Simulation summary

HSE06 gives the (001) surface of YPdAl (Pnma) (11.5 Å film) a calculated bandgap of 0.00 eV.

HSE06 predicts that the (100) surface of La₃IrPt (C2/m, monoclinic) (t_film = 14.2 Å) has a calculated bandgap of 0.00 eV.

PBEsol predicts that the (100) surface of NaBTiO4 (I-4) (12.3 Å film) has a calculated bandgap of 1.05 eV.

HSE06 gives Co3RhPt2Al8 (Cm) a calculated bandgap of 0.00 eV.

HISS+SOC predicts that the (100) surface of LaPtAuSi₂ (P4/nmm, tetragonal) (t_film = 6.5 Å) has a calculated bandgap of 0.00 eV.

PBE0 gives Ca₅MgTe₄S₂ (C2/m, monoclinic) a calculated bandgap of 3.20 eV.

GW (G₀W₀@r²SCAN) predicts that Mg₂Mn₂Te₃Se (Fmm2, orthorhombic) (remark: not the ground state) has a calculated bandgap of 2.52 eV.

HSE06 gives the (110) surface of TaMo₃ (Fm3̄m, cubic) (t_film = 11.2 Å) a calculated bandgap of 0.00 eV.

WC gives ZrNbSb (Fmmm, orthorhombic) a calculated bandgap of 0.00 eV.

r²SCAN+rVV10 gives Hf₂ZrTiTe₈ (C2/m, monoclinic) a calculated bandgap of 0.00 eV.

optB88-vdW predicts that Ca₃Zn₄ (Immm, orthorhombic) has a calculated bandgap of 0.00 eV.

PBEsol gives the (101̄0) surface of BaRhPt₂Ga₄ (R3̄m, rhombohedral) (t_film = 4.9 Å) a calculated bandgap of 0.00 eV.

HSE06 gives the (101) surface of NiCu4Al5 (P4/mmm) (8.7 Å film) a calculated bandgap of 0.00 eV.

HSE06 predicts that the (010) surface of Sr₂AgAl (P2₁/m, monoclinic) (t_film = 7.0 Å) has a calculated bandgap of 0.00 eV.

r2SCAN gives the (110) surface of AgTeSe₄ (P2/c, monoclinic) (t_film = 11.9 Å) a calculated bandgap of 0.00 eV.

HSE06 gives the (110) surface of GdAu2In (Fm-3m) (7.3 Å film) a calculated bandgap of 0.00 eV.